Calculated properties

SrLaZnTl in F-43m
functional: r2SCAN meta-GGA
bulk modulus: 41 GPa

BaPd2O3 in Cmmm
functional: r2SCAN meta-GGA
volume: 16.1 Å³/atom

stannite CuZn2GaS4, temperature: 300
functional: r2SCAN meta-GGA
lattice thermal conductivity along c at 300 K by the Boltzmann equation in r2SCAN: 15.86 W/(m K)

MoSiO4 in I41/amd, non-spin-polarized
functional: r²SCAN+U
volume: 10.5 Å³/atom

VCr2C2 in Cmcm
functional: r2SCAN meta-GGA
largest atomic moment: 1.83 μB
magnetisation: 0.00 T
size of the spin polarisation at Fermi level: 0.00 %
lead of parallel spins over the best other order: -117 meV per magnetic atom

SrSnN2 in R-3m
functional: r2SCAN meta-GGA
shear modulus: 80 GPa
Young's modulus: 202 GPa

CsAlO2 in Cmce
functional: r²SCAN+U
formation energy: -2.81 eV/atom

Bi4W2O11Te in P2/c
functional: r²SCANh
computed least direct gap: 1.39 eV
density: 9.01 g/cm³
energy above competing phases: 40 meV/atom